Computed values

1. WMo3Te8 (P-6m2), neutral Te vacancy (site 4 of 4), 36-atom cell, chemical potentials of the pure elements: rev-vdW-DF2 defect formation enthalpy ΔHf 2.32 eV
2. wurtzite magnesium oxide, neutral Mg self-interstitial, 36-atom simulation cell, Mg-rich chemical potentials: DFT-PBEsol defect formation enthalpy ΔHf 4.65 eV
3. α-Ta2C (P-3m1), neutral Ta interstitial, 27-atom cell, C-rich: PET-OMat-S (machine-learned potential) defect formation enthalpy ΔHf 10.23 eV
4. MoNbSe4 (P-6m2), neutral Se vacancy (next to 3 Mo), 24-atom cell, chemical potentials of the pure elements: rev-vdW-DF2 defect formation enthalpy ΔHf 3.29 eV